Q: What does r2SCAN + spin-orbit coupling give for CdZnSe2 [R3m]?
A: The intrinsic carrier concentration at 600 K is 2.6e+14 per cm³ and the intrinsic carrier concentration at 900 K is 2.1e+16 per cm³.

Task: estimate the r2SCAN + spin-orbit coupling result for AlTi4N3 [P63/mmc] (remark: The undoped crystal's own electrons and holes change the coefficient by 10 μV/K or more up to 10²¹ per cm³ at 300 K, up to 10²¹ at 600 K and up to 10²¹ at 900 K, and the second set's often at heavier doping and lower temperature too. Those values, of which some even have their sign reversed, hang on the overlap, and on giving electrons and holes the same relaxation time. r2SCAN can close a real gap. HSE06 gives these bands no gap).
Answer: intrinsic carrier concentration at 300 K 4.2e+20 per cm³, intrinsic carrier concentration at 600 K 6.2e+20 per cm³ and intrinsic carrier concentration at 900 K 9.4e+20 per cm³